According to scalar-relativistic ωB97M-V, the magnesium–selenium neutral-atom pair in isolation (lowest-energy state found, with respect to the isolated atoms) (remark: not checked against measurements) has an interatomic potential at 0.5 Å of 831.6 eV, an interatomic potential at 0.6 Å of 486.1 eV, an interatomic potential at 0.7 Å of 283.2 eV, an interatomic potential at 0.8 Å of 168.8 eV, an interatomic potential at 0.9 Å of 105.0 eV and an interatomic potential at 1 Å of 68.20 eV. According to scalar-relativistic ωB97M-V, the boron–yttrium neutral-atom pair in isolation (lowest-energy state found, with respect to the isolated atoms) (remark: not checked against measurements) has an interatomic potential at 0.9 Å of 62.04 eV, an interatomic potential at 1 Å of 37.63 eV, an interatomic potential at 1.1 Å of 22.79 eV, an interatomic potential at 1.2 Å of 13.89 eV, an interatomic potential at 1.3 Å of 8.528 eV and an interatomic potential at 1.4 Å of 5.148 eV. At the scalar-relativistic LDA level, the beryllium–magnesium neutral-atom pair in isolation (lowest-energy state found, with respect to the isolated atoms) (remark: not checked against measurements) shows an interatomic potential at 0.05 Å of 9944.7 eV, an interatomic potential at 0.07 Å of 6376.1 eV, an interatomic potential at 0.1 Å of 3824.0 eV, an interatomic potential at 0.125 Å of 2694.8 eV, an interatomic potential at 0.15 Å of 1984.1 eV and an interatomic potential at 0.2 Å of 1183.4 eV. According to scalar-relativistic PBE0, an isolated pair of neutral Ni and Zr atoms (lowest electronic state found, relative to the separate atoms) (remark: not checked against measurements) has an interatomic potential at 1.2 Å of 36.52 eV, an interatomic potential at 1.3 Å of 20.99 eV, an interatomic potential at 1.4 Å of 11.54 eV, an interatomic potential at 1.5 Å of 5.807 eV, an interatomic potential at 1.6 Å of 2.352 eV and an interatomic potential at 1.8 Å of -0.917 eV. According to scalar-relativistic MP2, the palladium–antimony neutral-atom pair in isolation (lowest-energy state found, with respect to the isolated atoms) (remark: not checked against measurements) has an interatomic potential at 1.5 Å of 26.82 eV, an interatomic potential at 1.6 Å of 15.94 eV, an interatomic potential at 1.8 Å of 4.397 eV, an interatomic potential at 2 Å of -0.103 eV, an interatomic potential at 2.2 Å of -1.395 eV and an interatomic potential at 2.4 Å of -1.720 eV. According to scalar-relativistic Hartree-Fock, the Co–Co pair (neutral atoms, isolated) (lowest-energy state found, with respect to the isolated atoms) (remark: not checked against measurements) has an interatomic potential at 1.2 Å of 33.29 eV, an interatomic potential at 1.3 Å of 23.46 eV, an interatomic potential at 1.4 Å of 16.13 eV, an interatomic potential at 1.5 Å of 11.40 eV, an interatomic potential at 1.6 Å of 8.299 eV and an interatomic potential at 1.8 Å of 4.821 eV. According to scalar-relativistic LDA, the titanium–lutetium neutral-atom pair in isolation (lowest-energy state found, with respect to the isolated atoms) (remark: not checked against measurements) has an interatomic potential at 0.3 Å of 8780.6 eV, an interatomic potential at 0.35 Å of 5839.0 eV, an interatomic potential at 0.4 Å of 3978.5 eV, an interatomic potential at 0.45 Å of 2758.1 eV, an interatomic potential at 0.5 Å of 1959.7 eV and an interatomic potential at 0.6 Å of 1060.0 eV. According to scalar-relativistic CCSD(T), the fluorine–iron neutral-atom pair in isolation (lowest-energy state found, with respect to the isolated atoms) (remark: not checked against measurements) has an interatomic potential at 0.9 Å of 49.22 eV, an interatomic potential at 1 Å of 29.10 eV, an interatomic potential at 1.1 Å of 15.51 eV, an interatomic potential at 1.2 Å of 6.889 eV, an interatomic potential at 1.3 Å of 1.716 eV and an interatomic potential at 1.4 Å of -1.318 eV. At the scalar-relativistic MP2 level, the iron–gallium neutral-atom pair in isolation (lowest-energy state found, with respect to the isolated atoms) (remark: not checked against measurements; far from CCSD(T), as second order isn't enough) shows an interatomic potential at 1.3 Å of 21.44 eV and an interatomic potential at 1.4 Å of 13.12 eV. According to scalar-relativistic MP2, an isolated pair of neutral O and Zr atoms (lowest electronic state found, relative to the separate atoms) (remark: not checked against measurements) has an interatomic potential at 0.8 Å of 122.0 eV, an interatomic potential at 0.9 Å of 67.14 eV, an interatomic potential at 1 Å of 35.89 eV, an interatomic potential at 1.1 Å of 17.72 eV, an interatomic potential at 1.2 Å of 6.581 eV and an interatomic potential at 1.3 Å of -0.429 eV. According to scalar-relativistic ωB97M-V, the argon–thallium neutral-atom pair in isolation (lowest-energy state found, with respect to the isolated atoms) (remark: not checked against measurements) has an interatomic potential at 0.3 Å of 8448.3 eV, an interatomic potential at 0.35 Å of 5701.5 eV, an interatomic potential at 0.4 Å of 3959.5 eV, an interatomic potential at 0.45 Å of 2815.8 eV, an interatomic potential at 0.5 Å of 2054.6 eV and an interatomic potential at 0.6 Å of 1171.5 eV. According to scalar-relativistic r2SCAN, the silicon–gold neutral-atom pair in isolation (lowest-energy state found, with respect to the isolated atoms) (remark: not checked against measurements) has an interatomic potential at 0.25 Å of 10294.7 eV, an interatomic potential at 0.3 Å of 6593.2 eV, an interatomic potential at 0.35 Å of 4438.0 eV, an interatomic potential at 0.4 Å of 3092.0 eV, an interatomic potential at 0.45 Å of 2199.0 eV and an interatomic potential at 0.5 Å of 1591.9 eV.